DFT results

We ran RPBE on diffusion of the Rh self-interstitial along the Σ3 (112)[1-10] symmetric tilt grain boundary in CsCl-type RhAl (remark: not checked against measurements) and found that its E_segr vs the same defect in bulk RhAl (<0 = bound) is -2.13 eV.